HSE06 predicts that a carbon dopant on an oxygen site in ZnO (charge +1, spin 3/2, about C3v symmetry, nucleus: Zn with 4 O at 1.97 Å, 3.24 Å from the atom with the most spin) (remark: this charge is never the stable one; the isotropic part lacks core polarization) has a principal component of A(⁶⁷Zn) with the smallest absolute value of -1.83 MHz, a middle ⁶⁷Zn A-tensor principal value (ordered by magnitude) of -2.15 MHz and a largest-magnitude principal value of the ⁶⁷Zn hyperfine tensor of -2.15 MHz. HSE06 gives the complex formed by a nitrogen dopant on an oxygen site and a tin dopant on a gallium site in ZnGaInO4 (P2/m, No. 10) (Ga and Zn ordered in rows, charge +1, spin 1/2, on the O site with 2 Ga and 2 Zn at a mean 2.03 Å, about C1 symmetry, nucleus: Zn with 3 O at 1.95 to 1.99 Å and 1 N at 1.98 Å, 1.98 Å from the atom with the most spin) (remark: the isotropic part lacks core polarization) a principal component of A(⁶⁷Zn) with the smallest absolute value of -17.5 MHz, a middle ⁶⁷Zn A-tensor principal value (ordered by magnitude) of -18.6 MHz and a largest-magnitude principal value of the ⁶⁷Zn hyperfine tensor of -22.2 MHz. HSE06 predicts that Zn on Si's site next to interstitial Cu in diamond cubic Si (Fd-3m) (charge 0, spin 1/2, about Cs symmetry, nucleus: Zn with 4 Si at 2.27 to 2.55 Å and 1 Cu at 2.32 Å, part of the defect, 2.55 Å from the atom with the most spin) (remark: the isotropic part lacks core polarization) has a principal component of A(⁶⁷Zn) with the smallest absolute value of 7.94 MHz, a middle ⁶⁷Zn A-tensor principal value (ordered by magnitude) of -13.0 MHz and a largest-magnitude principal value of the ⁶⁷Zn hyperfine tensor of -15.2 MHz.